We ran DD-PBE0 on HSE06 geometries on Sr on Zr's site next to a vacancy of O in monoclinic ZrO2 (P21/c) (charge +1, spin 1/2, on the O site with 3 Zr at a mean 2.09 Å, about C1 symmetry) (remark: this charge is never the stable one) and found that its net spin on all the O atoms is 1.03 electrons, its net spin on all the Sr atoms is 0.01 electrons and its net spin on all the Zr atoms is -0.03 electrons.

We ran DD-r²SCAN on Al on Si's site next to O on N's site in Si2N2O (Cmc21) (in its lowest form at each charge) (remark: not checked against measurements) and found that its relaxation volume (charge 0) is 2.9 Å³, its slope of the formation energy with tensile biaxial strain in the (001) plane (charge 0) is -56 meV/% and its slope of the formation energy with tensile strain under uniaxial stress along [100] (charge 0) is -41 meV/%.

When Al–O bond cleavage in AlCl2(H2O)-OAl(OH)2(H2O) (a cluster model of Al2O3) by H2O2 in aqueous solution with the reagent's O–O bond left intact (microsolvated by 3 extra waters, 1 mol/L etchant, metal binds the entering ligand first) is calculated with ωB97M-V/SMD//B3LYP-D4 (remark: this method missed its lab check; the metal has fewer neighbors than in many solids, so may react far more easily than its film; the metal may hold too few waters; ωB97M-V's barriers on metals are below measured ones; forms with a further bridge, which can be much lower, were left out), the Gibbs energy barrier at 25 °C (largest rise from the reactants or any minimum reached first) is 53.0 kJ/mol and the log10 of the Eyring rate per bond in s⁻¹ (25 °C, 1 mol/L of etchant) is 3.5.

We ran DFT-r2SCAN on an H atom (neighbours In at 1.90 Å (which has 5 O), In at 1.91 Å (4 O); nearest O at 2.42 and 2.70 Å) at an O vacancy holding one H (charge +1; as H on metal; the missing O was bonded to 4 In; nearest metals In at 2.0 Å, In at 2.3 Å, In at 2.5 Å, In at 2.9 Å and Zn at 3.4 Å) in amorphous In-Zn mixed oxide with a molar In-to-Zn ratio of 5:1 (remark: such values missed their lab check, which had only other elements; a learned potential made the glass) and found that its quadrupole coupling C_Q of ²H is 0.041 MHz and its field-gradient asymmetry η is 0.78.

When an In atom (with a share of the trapped electrons; neighbours O at 2.09, 2.13, 2.15, 2.59 and 2.64 Å; nearest metal Ga at 2.57 Å; 3.07 Å from the defect) at an O vacancy holding one H (charge -1; as H on metal; the missing O was bonded to 1 In and 3 Ga; nearest metals Ga at 1.4 Å, Ga at 2.0 Å, Ga at 2.3 Å, In at 3.1 Å and Ga at 3.3 Å) in amorphous In-Ga mixed oxide with a molar In-to-Ga ratio of 1:2 is calculated with LAK ΔSCF on r²SCAN geometries (remark: not checked against measurements; a learned potential made the glass; metals trap two of the electrons, and in HSE06 such forms are almost never as stable as charge +1; without the cell's charged background, about 0.2 eV higher per unit of positive charge), the core-level In 3d binding-energy shift (relative to its element's mean in the defect-free film) is -0.40 eV.

When antipolar orthorhombic (Pbca) HfO2 with Y on 12.5% of the cation sites and compensating vacancies on 3.12% of the O sites (clamped to the polar phase's (111) plane at -2% biaxial strain, in its own lowest orientation, one quasi-random Hf28Y4O62 cell) is calculated with DFT-r2SCAN (remark: not checked against measurements), the shortest edge of the pseudocubic cell is 5.048 Å, the middle edge of the pseudocubic cell is 5.094 Å and the longest edge of the pseudocubic cell is 5.194 Å.

We ran DFT-r2SCAN on interstitial hydrogen near the Si4O5N2/Si(001) heterointerface (4.3 Å into a-Si4O5N2 from interface 1, 1 N neighbours at q = +1, 1 Si neighbours at q = -1, E_F = E_VBM(Si), vs. H2 molecules) (remark: one site in one model; its depth differs with its charge; not checked against measurements) and found that its formation energy (charge +1) is 0.97 eV.

When the reaction BH2* → BH* + H* (decomposition of an adsorbed fragment; the group's H moves to a surface Ge atom that is three or more bonds from its site, and its B atom bonds to a surface Ge atom that is two bonds from its site) at the two atoms of one dimer (Ge-BH2 and Ge-H) on otherwise clean Ge(001)-2×1 with in-plane strain ε∥ = −1.5% (2.48 nm² surface cell) is calculated with rev-vdW-DF2//r²SCAN+rVV10 (remark: r2SCAN+rVV10 missed its lab check on barriers; a state with two lone dangling bonds may have a lower, spin-polarized form; the surface rearranged as it relaxed), the reverse barrier is 0.99 eV.

When an O atom (bonded to 3 Ga; 3.74 Å from the defect) at an O vacancy (charge +2; the missing O was bonded to 3 Ga; nearest metals Ga at 1.9 Å, Ga at 2.2 Å, Ga at 2.3 Å, Ga at 3.0 Å and Ga at 3.5 Å) in amorphous Ga-Zn mixed oxide with a molar Ga-to-Zn ratio of 5:1 is calculated with HSE06 on r²SCAN geometries (remark: such values missed their lab check; a learned potential made the glass), the quadrupole coupling C_Q of ¹⁷O is 3.71 MHz.

When a Pd_{Al} center in alpha-Al2O3 (R-3c) (charge 0, spin 1/2, about C1 symmetry, nucleus: Al with 6 O at 1.85 to 1.98 Å, 2.81 Å from the atom with the most spin) is calculated with DD-PBE0 on HSE06 geometries (remark: the isotropic part lacks core polarization), the isotropic ²⁷Al hyperfine coupling a is -5.10 MHz and the axial ²⁷Al hyperfine coupling b (A∥ = a + 2b) is 0.62 MHz.

When an O atom (bonded to 3 Hf at 2.03 to 2.12 Å; 2.8 Å from the defect's centre; 5.8 Å into the amorphous HfO2 from the other interface) at interstitial H (charge -1; 4.2 Å into the amorphous HfO2 from the interface) in a stack of all-amorphous HfO2-on-Al2O3 stack is calculated with r²SCAN ΔSCF on HSE06 geometries (remark: atoms' shifts narrowly missed their lab check; one small model of the interface; includes a wider rearrangement of the stack), the core-level O 1s binding-energy shift (relative to the same atom without the defect) is -0.12 eV.

When hydrolysis of the In–As bond in the InAs cluster model In(OH)2(H2O)-AsH2 by H2O in aqueous solution (hydrolysis in pure water, 3 additional explicit water molecules) is calculated with ωB97M-V/SMD//B3LYP-D4 (remark: this method missed its lab check; includes the metal's uptake of water; the metal may hold too few waters), the electronic energy of the second transition state relative to the separated reactants (In-As breaks) is 0.9 kJ/mol and the electronic energy of the product complex relative to the separated reactants is -4.9 kJ/mol.

When the Al_{Zr}–W_{Hf} complex in HfZrO4 (Pc) (polar orthorhombic phase, Hf and Zr in alternate (001) planes, charge -2, spin 3/2, about C1 symmetry, nucleus: Al with 6 O at 1.87 to 2.08 Å, part of the defect, 3.62 Å from the atom with the most spin) is calculated with DFT-HSE06, the quadrupole coupling eQVzz/h of ²⁷Al is -3.76 MHz, the field-gradient asymmetry η is 0.68, the net spin on the atom (in its Voronoi cell) is 0.010 electrons, the net s spin on the atom (in its PAW sphere) is 0.004 electrons, the net p spin on the atom (in its PAW sphere) is 0.004 electrons and the net d spin on the atom (in its PAW sphere) is 0.001 electrons.

When S on O's site in beta-Ga2O3 (C2/m) (charge 0, at a 3-fold site of O, Cs symmetry, atom: the defect's S, with 3 Ga as neighbours) is calculated with HSE06 at r²SCAN's lattice, the single-atom (Einstein) wavenumber (stiffest axis, with all other atoms held) is 448 cm-1.

We ran TASK on Ga_i near the a-Al2O3/a-InGaZn4O7 interface (4.7 Å into the amorphous Al2O3 from interface 1, bonded to 5 O at charge +3, bonded to 1 Al + 2 O at charge +1) (remark: one site in one model; not converged with the cell's size; the same calculation in HSE06 missed its lab check) and found that its effective correlation energy U (charge +2) is -0.90 eV.

We ran harmonic transition-state theory on RPBE//rev-vdW-DF2 on the reaction Rh(EtCp)(chd)* → Rh(cyclo[CH2CHCHCHCHCH])(EtCp)* + H* on Rh(211) precovered with 1.1 (EtCp) per nm² (1.78 nm² cell, chd: 1,3-cyclohexadiene) (remark: may be too fast, as any rise to the separated fragments isn't counted) and found that its log10 of the reaction probability per collision from the gas (300 °C, if the layer doesn't block it) is -9.9.